gas-phase addition WOF4 + SiCl(CH3)3 → W(Si(CH3)3(O))ClF4
functional: ωB97X-D3(BJ)
Hirshfeld charge on the W in the first reactant: 1.01 e
Si-Cl distance (reacting bond in the second reactant): 2.08 Å
Si-Cl Mayer bond order (reacting bond in the second reactant): 1.09
Hirshfeld charge on the Si in the second reactant: 0.39 e